{"compound": "TcZn3Tl2F12", "space_group": "R-3m", "method": "r2SCAN + spin-orbit coupling", "μ₀M_spin [T]": 0.12}